Relaxed structures from a DFT study of Ir on Al's site in Al2SbAs (P-4m2)

They can include metastable forms and reference structures, such as a clean host or a free molecule. Learned potentials proposed many of the starting structures, and made any amorphous part.

A periodic cell (Al23As12IrSb12), relaxed in HSE06:
48
Lattice="-4.1789 -8.3578 -5.9181 4.1789 -8.3578 5.9181 -8.3578 4.1789 5.9181" pbc="T T T"
Sb -4.17 -8.161 -5.754
Ir -4.165 -6.266 -4.025
As -6.406 -6.275 -3.153
Al -6.285 -8.332 -1.694
Al -2.066 -8.336 -1.659
Al -6.282 -4.223 -1.701
Al -2.071 -4.216 -1.655
Al -2.07 -12.587 -1.523
Sb -4.19 -8.338 -0.085
Sb -4.188 -4.214 -0.076
Sb -8.328 -8.352 -0.017
Sb -8.309 -4.197 -0.016
Sb 0.008 -12.726 0.163
Al -4.207 -10.421 1.532
Al -4.139 -2.113 1.523
Al -0.01 -10.486 1.645
Al -8.336 -6.279 1.592
Al -4.204 -6.285 1.555
Al 0.001 -6.27 1.581
Al -8.181 -2.099 1.552
Al 0.047 -2.053 1.637
As -10.29 -2.101 2.808
As -2.137 -10.442 2.93
As -2.105 -6.265 2.917
As -2.079 -2.099 2.92
As -6.267 -10.43 2.951
As 2.077 -10.411 3.018
As -10.396 -6.308 3.002
As -6.27 -6.306 2.989
As 2.085 -6.267 2.962
As -6.163 -2.099 2.966
Al -2.108 -8.35 4.279
Al -6.252 -4.193 4.319
Al -2.112 -4.176 4.286
Al -6.255 0 4.328
Al -6.281 -12.466 4.387
Al -6.278 -8.402 4.389
Al 2.099 -8.302 4.402
Sb -4.151 -8.343 5.929
Sb -0.049 -8.342 5.91
Sb -8.359 -4.219 5.904
Sb -4.176 -4.182 5.925
Sb -0.045 -4.178 5.899
Sb -8.358 0.031 5.908
Al -4.232 -6.256 7.53
Al -0.199 -6.25 7.496
Al -4.181 -2.082 7.503
As -2.2 -6.227 8.952

A periodic cell (Al23As12IrSb12, charge -2), relaxed in HSE06 with forces of up to 0.15 eV/Å left:
48
Lattice="-4.1789 -8.3578 -5.9181 4.1789 -8.3578 5.9181 -8.3578 4.1789 5.9181" pbc="T T T"
Ir -4.162 -6.27 -4.129
As -6.295 -6.278 -2.984
As -2.076 -10.402 -2.929
Al -2.015 -12.55 -1.619
Al -6.266 -8.293 -1.596
Al -2.059 -8.282 -1.614
Al -6.291 -4.246 -1.602
Al -2.067 -4.234 -1.601
Sb -0.03 -16.449 0.026
Sb -4.121 -12.569 -0.011
Sb 0.013 -8.435 0.029
Sb -8.351 -8.342 0.035
Sb -4.154 -8.338 -0.005
Sb -4.171 -4.179 -0.008
Sb -8.379 -4.149 0.012
Sb 0.009 -4.103 0.046
Al 0.007 -10.626 1.566
Al -4.153 -10.456 1.558
Al -4.167 -6.254 1.594
Al 0.014 -6.272 1.563
Al -8.362 -6.232 1.608
Al -8.327 -2.085 1.641
Al -4.128 -2.086 1.592
Al 0.03 -1.918 1.585
As -6.24 -10.452 2.929
As -10.4 -2.073 2.937
As -2.078 -10.488 2.955
As 2.074 -10.499 2.967
As -2.067 -6.271 2.959
As -6.253 -6.249 2.964
As -6.205 -2.078 2.97
As -2.05 -2.058 2.978
Al -6.32 -12.518 4.338
Al -6.291 -8.372 4.311
Al -2.07 -8.384 4.315
Al 2.12 -8.38 4.307
Al -6.252 -4.168 4.332
Al -2.043 -4.167 4.322
Al -6.263 0.013 4.345
Sb -8.334 -8.641 5.932
Sb -4.175 -8.383 5.901
Sb 0.023 -8.345 5.915
Sb -4.148 -4.185 5.925
Al -4.207 -6.297 7.511
Al -4.178 -2.086 7.52
Al -0.021 -6.277 7.56
As -2.137 -6.271 8.888
As -6.276 -2.111 8.859

A periodic cell (Al23As12IrSb12, charge +1, net moment 1 μB), relaxed in HSE06:
48
Lattice="-4.1789 -8.3578 -5.9181 4.1789 -8.3578 5.9181 -8.3578 4.1789 5.9181" pbc="T T T"
Sb -4.164 -8.217 -5.786
Ir -4.169 -6.265 -4.133
As -6.328 -6.271 -3.076
Al -6.267 -8.371 -1.655
Al -6.259 -4.181 -1.66
Al -2.09 -12.584 -1.556
Al -2.094 -8.372 -1.627
Al -2.099 -4.179 -1.625
Sb -8.337 -8.354 -0.023
Sb -4.191 -8.347 -0.044
Sb -8.326 -4.207 -0.016
Sb -4.19 -4.202 -0.034
Sb 0.021 -12.674 0.128
Al -8.246 -2.1 1.54
Al -4.193 -10.428 1.559
Al -8.34 -6.289 1.588
Al -4.193 -6.283 1.578
Al 0 -6.271 1.589
Al -4.169 -2.109 1.557
Al -0.004 -10.46 1.662
Al 0.024 -2.08 1.659
As -6.271 -10.436 2.947
As -2.122 -10.433 2.947
As -2.094 -6.268 2.931
As -10.37 -2.102 2.864
As -2.095 -2.11 2.938
As 2.099 -10.413 3
As -10.404 -6.308 2.99
As -6.275 -6.299 2.978
As -6.223 -2.1 2.968
Al -6.256 -12.483 4.342
Al -6.247 -8.394 4.346
Al -2.098 -8.343 4.296
Al -6.258 -4.195 4.314
Al -2.105 -4.189 4.301
Al -6.26 -0.002 4.319
Al 2.08 -8.309 4.366
Sb -0.028 -8.354 5.924
Sb -4.157 -8.339 5.931
Sb -8.361 -4.213 5.899
Sb -4.178 -4.18 5.918
Sb -0.025 -4.17 5.911
Sb -8.362 0.026 5.901
Al -0.128 -6.252 7.484
Al -4.202 -6.249 7.519
Al -4.176 -2.085 7.491
As -2.15 -6.24 8.928
As -6.262 -2.088 8.871

A periodic cell (Al23As12IrSb12, net moment 2 μB), relaxed in HSE06:
48
Lattice="-4.1789 -8.3578 -5.9181 4.1789 -8.3578 5.9181 -8.3578 4.1789 5.9181" pbc="T T T"
As -6.27 -6.266 -2.981
As -2.077 -10.441 -2.943
Al -2.088 -12.562 -1.611
Al -6.269 -8.343 -1.607
Al -2.094 -8.345 -1.6
Al -6.275 -4.192 -1.603
Al -2.098 -4.185 -1.593
Sb -0.002 -16.554 0.013
Sb -8.356 -8.351 -0.002
Sb -4.182 -8.351 -0.005
Sb -0.003 -8.414 0.002
Sb -8.364 -4.176 0.004
Sb -4.186 -4.178 0
Sb -0.002 -4.124 0.009
Al 0 -10.54 1.615
Al -4.169 -10.449 1.569
Al -8.362 -6.266 1.59
Al -4.183 -6.268 1.59
Al -0.004 -6.27 1.573
Al -8.349 -2.088 1.595
Al -4.176 -2.089 1.589
Al 0.007 -1.999 1.62
Ir 0.005 -14.627 1.689
As -6.261 -10.448 2.929
As -2.085 -6.271 2.947
As -10.442 -2.085 2.947
As -2.094 -10.459 2.958
As 2.095 -10.457 2.968
As -6.275 -6.276 2.96
As -6.26 -2.088 2.964
As -2.089 -2.081 2.961
Al -6.264 -12.514 4.307
Al -6.255 -8.381 4.305
Al -2.086 -8.36 4.311
Al 2.078 -8.346 4.311
Al -6.268 -4.184 4.315
Al -2.084 -4.179 4.31
Al -6.269 0.007 4.32
Sb -8.348 -8.525 5.929
Sb -4.174 -8.361 5.914
Sb -0.001 -8.354 5.919
Sb -4.175 -4.181 5.91
Sb 0.007 -4.187 5.908
Al -4.188 -6.269 7.502
Al -0.017 -6.266 7.514
Al -4.181 -2.089 7.493
As -2.109 -6.261 8.881
As -6.275 -2.097 8.852

A periodic cell (Al23As12IrSb12, charge -2, net moment 2 μB), relaxed in HSE06 with forces of up to 0.12 eV/Å left:
48
Lattice="-4.1789 -8.3578 -5.9181 4.1789 -8.3578 5.9181 -8.3578 4.1789 5.9181" pbc="T T T"
Ir -4.174 -6.265 -4.023
As -6.385 -6.265 -3.057
Al -6.28 -8.301 -1.676
Al -2.06 -8.305 -1.658
Al -6.299 -4.231 -1.676
Al -2.073 -4.241 -1.662
Al -2.007 -12.537 -1.56
Sb -4.178 -8.341 -0.059
Sb -4.184 -4.193 -0.066
Sb -8.33 -8.36 0.009
Sb -0.001 -8.387 0.009
Sb -8.352 -4.168 -0.014
Sb -0.012 -4.154 0.009
Sb -0.009 -16.515 0.13
Sb -0.003 -12.737 0.125
Al -4.13 -2.103 1.544
Al -0.007 -10.532 1.553
Al -4.206 -10.433 1.554
Al -8.357 -6.253 1.592
Al -4.188 -6.263 1.557
Al 0.018 -6.268 1.578
Al -8.264 -2.098 1.599
Al 0.039 -2.007 1.55
As -2.112 -10.452 2.924
As -2.09 -6.264 2.935
As -10.328 -2.096 2.882
As -2.058 -2.082 2.929
As 2.055 -10.46 2.973
As -6.272 -10.444 2.968
As -10.434 -6.263 2.973
As -6.258 -6.276 2.962
As 2.082 -6.28 2.984
As -6.179 -2.089 2.957
Al -2.1 -8.368 4.295
Al -6.264 -4.179 4.319
Al -2.085 -4.163 4.3
Al -6.263 -0.001 4.338
Al -6.345 -12.522 4.383
Al -6.343 -8.367 4.372
Al 2.16 -8.372 4.37
Sb -4.184 -8.367 5.907
Sb -0.004 -8.347 5.892
Sb -4.173 -4.179 5.926
Sb 0.009 -4.186 5.894
Al -4.231 -6.283 7.519
Al -0.114 -6.267 7.516
Al -4.192 -2.084 7.533
As -2.17 -6.263 8.905

A periodic cell (Al23As12IrSb12, charge -1, net moment 3 μB), relaxed in HSE06:
48
Lattice="-4.1789 -8.3578 -5.9181 4.1789 -8.3578 5.9181 -8.3578 4.1789 5.9181" pbc="T T T"
As -6.263 -6.268 -2.99
Al -2.056 -12.538 -1.598
Al -6.273 -8.338 -1.633
Al -2.083 -8.342 -1.622
Al -6.285 -4.202 -1.629
Al -2.087 -4.211 -1.624
Sb 0.002 -16.643 0.035
Sb 0 -12.621 0.033
Sb -4.182 -8.36 -0.022
Sb -0.001 -8.38 0
Sb -8.364 -4.171 -0.007
Sb -4.185 -4.182 -0.029
Sb -0.004 -4.169 0.001
Al -4.188 -10.451 1.572
Al -0.002 -10.496 1.574
Al -8.364 -6.264 1.581
Al -4.183 -6.268 1.568
Al 0.008 -6.274 1.581
Al -8.367 -2.096 1.603
Al -4.172 -2.096 1.57
Al 0.009 -2.051 1.575
Ir -0.001 -14.631 1.654
As -2.097 -10.455 2.942
As -6.267 -6.275 2.945
As -2.089 -6.273 2.944
As -10.458 -2.1 2.936
As -6.254 -2.095 2.949
As -2.086 -2.09 2.945
As -6.27 -10.454 2.954
As 2.083 -10.467 2.953
As -10.445 -6.265 2.957
As 2.087 -6.28 2.963
Al -6.296 -12.545 4.326
Al -6.297 -8.365 4.324
Al -2.091 -8.368 4.308
Al 2.12 -8.377 4.325
Al -6.27 -4.185 4.31
Al -2.084 -4.178 4.308
Al -6.268 -0.004 4.317
Sb -4.184 -8.372 5.906
Sb 0.007 -8.356 5.902
Sb -4.176 -4.184 5.912
Sb 0.011 -4.192 5.904
Sb -4.171 -0.009 5.916
Al -4.194 -6.283 7.502
Al -0.004 -6.275 7.515
Al -4.186 -2.093 7.512
As -2.104 -6.277 8.867

A periodic cell (Al23As12IrSb12, charge -1, net moment 1 μB), relaxed in HSE06:
48
Lattice="-4.1789 -8.3578 -5.9181 4.1789 -8.3578 5.9181 -8.3578 4.1789 5.9181" pbc="T T T"
Ir -4.16 -6.273 -4.075
As -6.367 -6.277 -3.059
As -2.072 -10.449 -2.936
Al -6.297 -4.236 -1.653
Al -2.056 -12.572 -1.586
Al -6.288 -8.315 -1.648
Al -2.064 -8.318 -1.639
Al -2.075 -4.228 -1.633
Sb -4.178 -8.345 -0.057
Sb -8.351 -8.352 -0.001
Sb -0.002 -8.418 0.002
Sb -8.354 -4.183 -0.007
Sb -4.188 -4.2 -0.049
Sb -0.005 -4.133 0.006
Sb -0.013 -16.493 0.073
Sb 0.004 -12.773 0.067
Al -4.184 -10.444 1.533
Al -4.139 -2.103 1.549
Al -0.008 -10.562 1.587
Al -8.361 -6.264 1.592
Al -4.192 -6.277 1.564
Al -0.002 -6.274 1.559
Al -8.255 -2.097 1.582
Al 0.027 -1.99 1.593
As -2.111 -10.47 2.931
As -6.259 -10.448 2.922
As -2.094 -6.275 2.927
As -10.324 -2.093 2.884
As -2.071 -2.081 2.942
As 2.068 -10.461 2.977
As -6.27 -6.285 2.966
As -6.19 -2.096 2.961
Al -6.305 -12.501 4.347
Al -6.293 -8.394 4.337
Al -2.096 -8.373 4.288
Al 2.103 -8.347 4.34
Al -6.265 -4.189 4.32
Al -2.086 -4.177 4.294
Al -6.269 0.001 4.328
Sb -4.172 -8.366 5.903
Sb -0.021 -8.352 5.9
Sb -4.171 -4.191 5.91
Sb -0.003 -4.195 5.889
Al -4.223 -6.281 7.506
Al -0.108 -6.266 7.512
Al -4.188 -2.092 7.495
As -2.17 -6.256 8.904
As -6.284 -2.105 8.853

A periodic cell (Al23As12IrSb12, charge +2), relaxed in DD-RSH-CAM with forces of up to 0.14 eV/Å left:
48
Lattice="-4.1789 -8.3578 -5.9181 4.1789 -8.3578 5.9181 -8.3578 4.1789 5.9181" pbc="T T T"
Sb -4.169 -8.222 -5.77
As -6.248 -6.257 -3.032
Al -2.101 -12.577 -1.58
Al -6.253 -8.385 -1.639
Al -2.128 -8.391 -1.607
Al -6.247 -4.146 -1.637
Al -2.132 -4.144 -1.607
Sb -4.189 -12.508 0
Sb -4.202 -8.343 -0.012
Sb -8.351 -4.207 -0.017
Sb -4.201 -4.184 -0.001
Sb 0.026 -12.653 0.139
Al -8.313 -2.094 1.531
Al -4.191 -10.421 1.581
Al -8.348 -6.29 1.584
Al -4.193 -6.274 1.598
Al -0.004 -6.262 1.594
Al -4.204 -2.098 1.585
Ir 0.005 -14.612 1.721
Al -0.005 -10.438 1.68
Al 0.004 -2.088 1.679
As -6.286 -10.43 2.943
As -2.09 -6.259 2.941
As -10.458 -2.097 2.906
As -2.115 -2.106 2.95
As -2.12 -10.417 2.963
As 2.112 -10.403 2.993
As -10.409 -6.3 2.982
As -6.288 -6.287 2.972
As -6.283 -2.094 2.97
Al -6.252 -12.48 4.309
Al -6.237 -8.383 4.316
Al -2.1 -8.328 4.304
Al 2.063 -8.3 4.343
Al -6.271 -4.19 4.311
Al -2.105 -4.186 4.309
Al -6.273 0.007 4.305
Sb -0.021 -8.354 5.937
Sb -4.171 -8.326 5.937
Sb -8.374 -4.204 5.893
Sb -4.184 -4.171 5.91
Sb -8.374 0.038 5.892
Sb -4.17 0.016 5.878
Al -4.188 -6.233 7.513
Al -0.076 -6.241 7.469
Al -4.178 -2.075 7.475
As -2.116 -6.234 8.911
As -6.255 -2.079 8.863

A periodic cell (Al23As12IrSb12), relaxed in DD-RSH-CAM:
48
Lattice="-4.1789 -8.3578 -5.9181 4.1789 -8.3578 5.9181 -8.3578 4.1789 5.9181" pbc="T T T"
Sb -4.168 -8.154 -5.747
Ir -4.167 -6.266 -4.021
As -6.409 -6.275 -3.161
Al -6.286 -8.329 -1.699
Al -2.065 -8.332 -1.663
Al -6.282 -4.227 -1.707
Al -2.071 -4.221 -1.66
Al -2.068 -12.589 -1.52
Sb -4.19 -8.337 -0.088
Sb -4.188 -4.216 -0.078
Sb -8.327 -8.351 -0.017
Sb -8.307 -4.198 -0.017
Sb 0.009 -12.733 0.17
Al -4.207 -10.42 1.531
Al -4.137 -2.114 1.521
Al -0.01 -10.487 1.647
Al -8.336 -6.279 1.594
Al -4.206 -6.286 1.557
Al 0.001 -6.27 1.582
Al -8.177 -2.099 1.552
Al 0.049 -2.052 1.639
As -10.289 -2.101 2.8
As -2.139 -10.444 2.929
As -2.105 -6.264 2.916
As -2.079 -2.098 2.92
As -6.267 -10.43 2.951
As 2.076 -10.41 3.021
As -10.395 -6.309 3.005
As -6.271 -6.308 2.992
As 2.086 -6.267 2.963
As -6.16 -2.1 2.966
Al -2.108 -8.35 4.277
Al -6.252 -4.194 4.318
Al -2.112 -4.176 4.283
Al -6.254 0 4.327
Al -6.282 -12.463 4.39
Al -6.279 -8.403 4.391
Al 2.101 -8.301 4.406
Sb -4.149 -8.342 5.929
Sb -0.051 -8.341 5.91
Sb -8.359 -4.22 5.904
Sb -4.175 -4.182 5.926
Sb -0.046 -4.178 5.899
Sb -8.358 0.031 5.907
Al -4.234 -6.256 7.532
Al -0.206 -6.249 7.497
Al -4.181 -2.082 7.504
As -2.205 -6.225 8.956

A periodic cell (Al23As12IrSb12, charge -1, net moment 1 μB), relaxed in DD-RSH-CAM with forces of up to 0.17 eV/Å left:
48
Lattice="-4.1789 -8.3578 -5.9181 4.1789 -8.3578 5.9181 -8.3578 4.1789 5.9181" pbc="T T T"
Ir -4.161 -6.275 -4.07
As -6.376 -6.277 -3.084
Al -6.289 -8.307 -1.665
Al -6.302 -4.245 -1.667
Al -2.045 -12.571 -1.582
Al -2.063 -8.313 -1.645
Al -2.074 -4.236 -1.639
Sb -4.182 -8.345 -0.061
Sb -4.191 -4.2 -0.057
Sb -8.341 -8.359 0.002
Sb -0.002 -8.43 0.006
Sb -8.351 -4.178 -0.008
Sb -0.004 -4.122 0.01
Sb -0.015 -16.464 0.085
Sb 0.002 -12.803 0.08
Al -4.189 -10.442 1.535
Al -4.137 -2.103 1.543
Al -0.006 -10.579 1.593
Al -8.356 -6.264 1.592
Al -4.193 -6.275 1.56
Al 0.001 -6.275 1.561
Al -8.249 -2.097 1.589
Al 0.035 -1.974 1.596
As -2.114 -10.473 2.929
As -6.26 -10.446 2.93
As -2.094 -6.273 2.925
As 2.072 -6.285 2.946
As -10.324 -2.095 2.872
As -2.07 -2.077 2.935
As 2.069 -10.463 2.985
As -10.422 -6.269 2.985
As -6.266 -6.289 2.965
As -6.182 -2.095 2.96
Al -6.301 -8.394 4.343
Al -2.1 -8.373 4.281
Al 2.111 -8.348 4.346
Al -6.263 -4.191 4.313
Al -2.086 -4.174 4.286
Al -6.263 0.001 4.327
Al -6.311 -12.498 4.353
Sb -4.173 -8.368 5.905
Sb -0.021 -8.346 5.896
Sb -4.17 -4.186 5.911
Sb -0.001 -4.197 5.888
Al -4.229 -6.279 7.511
Al -0.126 -6.267 7.514
Al -4.19 -2.092 7.508
As -2.18 -6.253 8.911

A periodic cell (Al23As12IrSb12, charge -2), relaxed in DD-RSH-CAM:
48
Lattice="-4.1789 -8.3578 -5.9181 4.1789 -8.3578 5.9181 -8.3578 4.1789 5.9181" pbc="T T T"
Ir -4.162 -6.269 -4.14
As -6.294 -6.279 -2.99
As -2.069 -10.4 -2.926
Al -2.019 -12.552 -1.621
Al -6.27 -8.289 -1.593
Al -2.056 -8.278 -1.612
Al -6.294 -4.251 -1.601
Al -2.065 -4.239 -1.6
Sb -0.03 -16.465 0.031
Sb -4.122 -12.571 -0.011
Sb 0.017 -8.434 0.028
Sb -8.353 -8.343 0.038
Sb -4.155 -8.336 -0.008
Sb -4.171 -4.18 -0.01
Sb -8.38 -4.148 0.013
Sb 0.011 -4.104 0.043
Al 0.007 -10.617 1.576
Al -4.15 -10.456 1.552
Al -4.17 -6.255 1.592
Al 0.008 -6.272 1.563
Al -8.359 -6.231 1.607
Al -8.324 -2.084 1.641
Al -4.13 -2.086 1.589
Al 0.031 -1.929 1.595
As -6.234 -10.452 2.924
As -10.402 -2.074 2.929
As -2.082 -10.491 2.959
As 2.08 -10.501 2.973
As -6.253 -6.251 2.969
As -2.072 -6.271 2.961
As -6.204 -2.079 2.972
As -2.055 -2.055 2.981
Al -6.32 -12.515 4.338
Al -6.289 -8.375 4.311
Al -2.067 -8.384 4.314
Al 2.118 -8.377 4.307
Al -6.25 -4.169 4.334
Al -2.041 -4.166 4.322
Al -6.261 0.012 4.345
Sb -8.336 -8.625 5.934
Sb -4.171 -8.384 5.899
Sb 0.021 -8.344 5.916
Sb -4.145 -4.185 5.923
Al -4.206 -6.297 7.507
Al -4.177 -2.087 7.52
Al -0.024 -6.276 7.562
As -2.141 -6.27 8.891
As -6.279 -2.112 8.853

A periodic cell (Al23As12IrSb12, charge +1, net moment 1 μB), relaxed in DD-RSH-CAM:
48
Lattice="-4.1789 -8.3578 -5.9181 4.1789 -8.3578 5.9181 -8.3578 4.1789 5.9181" pbc="T T T"
Sb -4.163 -8.209 -5.778
Ir -4.169 -6.264 -4.134
As -6.326 -6.272 -3.085
Al -6.266 -8.366 -1.661
Al -6.259 -4.186 -1.666
Al -2.086 -12.585 -1.553
Al -2.096 -8.368 -1.632
Al -2.1 -4.184 -1.63
Sb -8.335 -8.354 -0.024
Sb -4.192 -8.346 -0.045
Sb -8.325 -4.207 -0.017
Sb -4.191 -4.203 -0.035
Sb 0.022 -12.682 0.135
Al -8.246 -2.101 1.542
Al -4.194 -10.427 1.56
Al -8.341 -6.289 1.589
Al -4.194 -6.283 1.579
Al 0.001 -6.27 1.589
Al -4.168 -2.11 1.557
Al -0.004 -10.464 1.664
Al 0.025 -2.077 1.66
As -6.272 -10.436 2.947
As -2.123 -10.434 2.948
As -2.094 -6.268 2.931
As -10.372 -2.102 2.856
As -2.095 -2.108 2.939
As 2.099 -10.413 3.002
As -10.403 -6.308 2.992
As -6.276 -6.3 2.979
As -6.222 -2.1 2.968
Al -6.259 -12.482 4.344
Al -6.25 -8.395 4.348
Al -2.098 -8.344 4.295
Al -6.258 -4.196 4.313
Al -2.105 -4.188 4.299
Al -6.259 -0.002 4.318
Al 2.084 -8.308 4.369
Sb -0.028 -8.353 5.924
Sb -4.157 -8.339 5.932
Sb -8.362 -4.215 5.898
Sb -4.177 -4.18 5.918
Sb -0.024 -4.17 5.911
Sb -8.364 0.029 5.9
Al -0.129 -6.252 7.486
Al -4.204 -6.249 7.521
Al -4.176 -2.085 7.492
As -2.152 -6.238 8.931
As -6.261 -2.088 8.873

A periodic cell (Al23As12IrSb12, net moment 2 μB), relaxed in DD-RSH-CAM:
48
Lattice="-4.1789 -8.3578 -5.9181 4.1789 -8.3578 5.9181 -8.3578 4.1789 5.9181" pbc="T T T"
As -6.265 -6.266 -2.984
As -2.075 -10.44 -2.94
Al -2.089 -12.562 -1.611
Al -6.271 -8.34 -1.609
Al -2.092 -8.342 -1.601
Al -6.278 -4.196 -1.604
Al -2.096 -4.188 -1.594
Sb -0.001 -16.556 0.01
Sb -8.357 -8.351 -0.001
Sb -4.182 -8.351 -0.006
Sb -0.002 -8.416 0.004
Sb -8.364 -4.174 0.007
Sb -4.187 -4.178 -0.001
Sb -0.001 -4.122 0.01
Al 0.001 -10.541 1.62
Al -4.169 -10.448 1.57
Al -8.362 -6.265 1.591
Al -4.183 -6.268 1.59
Al -0.004 -6.27 1.574
Al -8.353 -2.088 1.601
Al -4.176 -2.089 1.589
Al 0.007 -1.998 1.624
Ir 0.005 -14.627 1.673
As -6.261 -10.448 2.928
As -2.086 -6.271 2.947
As -10.448 -2.084 2.945
As -2.095 -10.461 2.96
As 2.097 -10.458 2.971
As -6.275 -6.276 2.96
As -6.26 -2.088 2.964
As -2.09 -2.079 2.962
Al -6.262 -12.514 4.306
Al -6.254 -8.382 4.304
Al -2.085 -8.361 4.309
Al 2.077 -8.347 4.311
Al -6.268 -4.184 4.314
Al -2.083 -4.179 4.308
Al -6.269 0.007 4.319
Sb -8.348 -8.522 5.926
Sb -4.173 -8.363 5.915
Sb -0.002 -8.353 5.92
Sb -4.175 -4.181 5.909
Sb 0.007 -4.188 5.91
Al -4.189 -6.269 7.503
Al -0.015 -6.265 7.52
Al -4.182 -2.089 7.494
As -2.11 -6.261 8.881
As -6.275 -2.098 8.853

A periodic cell (Al23As12IrSb12, charge -2, net moment 2 μB), relaxed in DD-RSH-CAM with forces of up to 0.11 eV/Å left:
48
Lattice="-4.1789 -8.3578 -5.9181 4.1789 -8.3578 5.9181 -8.3578 4.1789 5.9181" pbc="T T T"
Ir -4.174 -6.265 -4.02
As -6.388 -6.265 -3.057
Al -6.285 -8.301 -1.675
Al -2.055 -8.305 -1.658
Al -6.305 -4.232 -1.675
Al -2.068 -4.242 -1.661
Al -2.004 -12.535 -1.561
Sb -4.178 -8.342 -0.061
Sb -4.184 -4.193 -0.07
Sb -8.332 -8.361 0.012
Sb 0.001 -8.386 0.011
Sb -8.355 -4.167 -0.012
Sb -0.009 -4.156 0.011
Sb -0.008 -16.512 0.129
Sb -0.003 -12.739 0.125
Al -0.008 -10.533 1.55
Al -4.128 -2.102 1.543
Al 0.039 -2.006 1.546
Al -4.206 -10.433 1.555
Al -8.357 -6.252 1.595
Al -4.188 -6.262 1.556
Al 0.018 -6.268 1.581
Al -8.261 -2.097 1.601
As -2.112 -10.454 2.923
As -2.091 -6.264 2.935
As -10.326 -2.096 2.882
As -2.056 -2.08 2.928
As 2.052 -10.461 2.973
As -6.272 -10.444 2.97
As -10.436 -6.262 2.972
As -6.257 -6.276 2.961
As 2.083 -6.28 2.987
As -6.176 -2.09 2.957
Al -2.1 -8.368 4.294
Al -6.264 -4.18 4.318
Al -2.085 -4.162 4.299
Al -6.262 -0.001 4.337
Al -6.348 -12.524 4.382
Al -6.345 -8.366 4.371
Al 2.163 -8.374 4.369
Sb -4.186 -8.367 5.907
Sb -0.002 -8.346 5.891
Sb -4.173 -4.179 5.926
Sb 0.01 -4.186 5.893
Al -4.234 -6.283 7.521
Al -0.116 -6.267 7.517
Al -4.193 -2.084 7.536
As -2.172 -6.263 8.905

A periodic cell (Al23As12IrSb12, charge -1, net moment 3 μB), relaxed in DD-RSH-CAM:
48
Lattice="-4.1789 -8.3578 -5.9181 4.1789 -8.3578 5.9181 -8.3578 4.1789 5.9181" pbc="T T T"
As -6.264 -6.268 -2.989
Al -2.056 -12.536 -1.599
Al -6.276 -8.336 -1.632
Al -2.08 -8.341 -1.621
Al -6.289 -4.204 -1.628
Al -2.083 -4.212 -1.623
Sb 0.002 -16.65 0.03
Sb 0 -12.613 0.028
Sb -4.182 -8.361 -0.023
Sb 0.001 -8.379 0.002
Sb -8.366 -4.169 -0.005
Sb -4.185 -4.181 -0.03
Sb -0.002 -4.17 0.002
Ir -0.002 -14.63 1.645
Al -4.189 -10.451 1.573
Al -0.002 -10.494 1.575
Al -8.364 -6.264 1.582
Al -4.182 -6.267 1.567
Al 0.009 -6.274 1.583
Al -8.368 -2.095 1.608
Al -4.171 -2.096 1.57
Al 0.009 -2.054 1.575
As -2.097 -10.456 2.943
As -6.266 -6.274 2.944
As -2.09 -6.273 2.944
As -10.458 -2.099 2.938
As -6.253 -2.095 2.949
As -2.085 -2.089 2.946
As -6.27 -10.454 2.955
As 2.082 -10.469 2.954
As -10.445 -6.264 2.957
As 2.087 -6.281 2.965
Al -6.295 -12.547 4.324
Al -6.296 -8.364 4.323
Al -2.091 -8.368 4.306
Al 2.12 -8.379 4.324
Al -6.27 -4.185 4.309
Al -2.084 -4.178 4.306
Al -6.268 -0.005 4.316
Sb -4.183 -8.373 5.906
Sb 0.007 -8.355 5.902
Sb -4.176 -4.184 5.912
Sb 0.011 -4.193 5.904
Sb -4.173 -0.009 5.918
Al -4.196 -6.283 7.502
Al -0.004 -6.275 7.518
Al -4.186 -2.094 7.514
As -2.105 -6.277 8.866
